DFT results

compound	space group	case	theory	result
Fe3Co2	Fmmm, orthorhombic	+2.25% biaxial strain in the (001) plane	DFT-PBEsol	lattice parameter a 2.846 Å; length of lattice vector b 4.034 Å; c 19.44 Å; density 8.492 g/cc; average nearest-neighbour interatomic distance 2.401 Å; distance from cobalt to the closest atom in its first coordination shell 2.395 Å
GdNi9Al2	R-3m	-	PBE+U	lattice parameter a 4.813 Å; c 23.03 Å